crystal & system & functional & remark & result \\
\hline
an O vacancy near the interface of amorphous Al2O3 on SnO(001) & 2.6 Å into the amorphous Al2O3 from interface 2, at a site bonded to 3 Al & HSE06+D3(BJ) & one site in one model & total spin moment in charge state +1 1 μ_B; d_min(Al–Al) across the vacancy, q = +1 3.02 Å; largest atomic Hirshfeld spin population, on Al, charge state +1 0.38 μ_B \\
anatase (titania) & yttrium–aluminum defect pair (Y_{Ti}–Al_{Ti}), charge -1, spin 1/2, about Cs symmetry, nucleus: O with 1 Al at 2.03 Å, 1 Ti at 2.16 Å and 1 Y at 2.34 Å, with the most spin & PBEsol on HSE06 geometries & this charge is never the stable one & ¹⁷O Fermi contact term -28.2 MHz; ¹⁷O dipolar hyperfine coupling T (A∥ = a_iso + 2T) -105 MHz; ¹⁷O quadrupole coupling constant -11.3 MHz; Voronoi atomic spin population ρ 0.727 electrons \\